DFT results

Ti(NMe2)4 adsorbed on bare W(110), coverage 0.88 per nm², reacted: split into TiC8H23N4 (on W) and H (on W), 2 C-H bonds opened and 1 Ti-H bond formed; rev-vdW-DF2 (remark: the same calculation in r2SCAN+rVV10 missed its lab check; other products may be lower); energy change on reactive adsorption of the gas-phase molecule (negative if exothermic) -4.23 eV
H₂S adsorbed on the clean Ru(0001) surface, coverage 0.99 per nm², reacted: split into S (on Ru) and 2 × H (on Ru), 2 S-H bonds opened; r2SCAN+rVV10 (remark: this method missed its lab check; other products may be lower); energy change on reactive adsorption of the gas-phase molecule (negative if exothermic) -4.11 eV
SiCl₄ adsorption complex on hydroxylated m-HfO₂(1̄11) (2.3 terminal OH/nm², 2.3 bridging OH/nm², 2.3 H₂O/nm²), coverage 0.76 per nm², reacted: split into SiCl3 (on Hf and O) and Cl (unbound), 1 Si-Cl bond opened; r2SCAN+rVV10 (remark: not checked against measurements; other products may be lower); energy change on reactive adsorption of the gas-phase molecule (negative if exothermic) -2.53 eV
SiHCl₃/fluorinated β-Ga₂O₃(010) (F_t 2.9 nm⁻², F_br 8.7 nm⁻²), coverage 0.73 per nm², reacted: split into SiHFCl2 (with F from the surface, on Ga) and Cl (on Ga), 1 Si-Cl bond opened; r2SCAN+rVV10 (remark: not checked against measurements; the surface is metastable, as it has a lower form; other products may be lower); energy change on reactive adsorption of the gas-phase molecule (negative if exothermic) -1.67 eV
adsorption structure of SiH₄ on bare, non-hydroxylated β-Si₃N₄(0001), coverage 0.67 per nm², reacted: split into SiH3 (on N and Si) and H (on Si), 1 Si-H bond opened; RPBE-D3//r2SCAN+rVV10 (remark: not checked against measurements; the surface is metastable, as it has a lower form; other products may be lower); energy change on reactive adsorption of the gas-phase molecule (negative if exothermic) -3.49 eV
O₂ on bare θ-TaN(0001) with an Ta outermost layer, coverage 1.12 per nm², reacted: split into 2 × O (on Ta), 1 O-O bond opened; r2SCAN+rVV10 (remark: this method missed its lab check; the surface is metastable, as it has a lower form); energy change on reactive adsorption of the gas-phase molecule (negative if exothermic) -11.57 eV
OH adsorbed on GaN(0001), with OH on three in four of the top Ga atoms and H2O on the rest, coverage 0.95 per nm², reacted: OH2 (with H from the surface, unbound); rev-vdW-DF2//r2SCAN+rVV10 (remark: not checked against measurements; the slab has an unscreened polarization field; the surface is metastable, as it has a lower form; other products may be lower); energy change on reactive adsorption of the gas-phase molecule (negative if exothermic) -0.98 eV
AlMe3 adsorbed on bare Ge(111), with adatoms and rest atoms (2×2), coverage 0.60 per nm², reacted: split into AlC2H6 (on Ge) and CH3 (on Ge), 1 Al-C bond opened; ωB97M-V//r2SCAN+rVV10 (remark: the same calculation in r2SCAN+rVV10 missed its lab check; counts from the monomer, though the vapour can be largely dimers; other products may be lower); energy change on reactive adsorption of the gas-phase molecule (negative if exothermic) -1.94 eV
adsorbed CH₂ on hydroxylated alpha-Al₂O₃(0001), 15.3 bridging OH/nm², coverage 0.73 per nm², reacted: CH3 (with H from the surface, on O); HSE06-D3//r2SCAN+rVV10 (remark: not checked against measurements; other products may be lower); energy change on reactive adsorption of the gas-phase molecule (negative if exothermic) -3.99 eV
GaMe3 adsorbed on bare rutile TiO2(110), coverage 0.87 per nm², reacted: split into GaC2H6 (on O) and CH3 (on O), 1 Ga-C bond opened; rev-vdW-DF2//r2SCAN+rVV10 (remark: not checked against measurements; electrons probably enter the slab's conduction band, so it's sensitive to the cell and method; depends on the slab's thickness; other products may be lower); energy change on reactive adsorption of the gas-phase molecule (negative if exothermic) -1.39 eV
Si₂Cl₆ adsorbed on bare bixbyite-structured In₂O₃(111), coverage 0.56 per nm², reacted: split into SiOCl3 (with O from the surface, unbound), Cl (on In) and SiCl2 (on O), 1 Si-Si and 1 Si-Cl bonds opened; r2SCAN+rVV10 (remark: not checked against measurements; electrons probably enter the slab's conduction band, so it's sensitive to the cell and method; other products may be lower); energy change on reactive adsorption of the gas-phase molecule (negative if exothermic) -5.03 eV
N₂O adsorbed on 4H-SiC(0001) with monolayer H termination of the top Si atoms, coverage 1.02 per nm², reacted: split into N2 (unbound) and OH (with H from the surface, on Si), 1 N-O bond opened; ωB97M-V//r2SCAN+rVV10 (remark: not checked against measurements; other products may be lower); energy change on reactive adsorption of the gas-phase molecule (negative if exothermic) -4.63 eV